Computed values

CH₃O adsorbate on Ru(0001) predosed with 1.3 dmpd per square nanometre, 1.59 nm² cell, dmpd: 2,4-dimethylpentadienyl
functional: optB88-vdW//rev-vdW-DF2
remark: the same calculation in rev-vdW-DF2 missed its lab check on clean surfaces
formation energy (against CH4(g), H2O(g) and H2(g)): 0.43 eV